Computed values

r2SCAN meta-GGA predicts that a neutral vacancy on the gallium sublattice (VGa) in SrGa<sub>12</sub>O<sub>19</sub> (P6<sub>3</sub>/mmc, #194) (Wyckoff position 12k (0.17, 0.34, 0.11), Ga-rich limit) has a formation energy of the unrelaxed defect of 10.26 eV and a Δμ<sub>tot</sub> of 1 μ_B. r2SCAN+rVV10 gives Ba<sub>3</sub>InP<sub>3</sub> (Pnma, #62) a cell volume per atom of 31.2 Å^3/atom. HSE06 hybrid DFT predicts that Li on Al's site in wurtzite AlN (P63mc) (remark: another spin is within 0.1 eV) has a spin magnetic moment in the +1 charge state of 3 μ_B. HSE06 hybrid DFT predicts that a vacancy on the nitrogen sublattice (VN) in Y<sub>3</sub>ONS<sub>2</sub> (C2/m, #12) (remark: further charges may be stable) has a charge-state transition level (3+/2+) referenced to the VBM of 1.22 eV, a charge-state transition level (3+/2+) under the CBM of 2.01 eV, a charge-state transition level (2+/+) referenced to the VBM of 2.02 eV and a charge-state transition level (2+/+) under the CBM of 1.22 eV.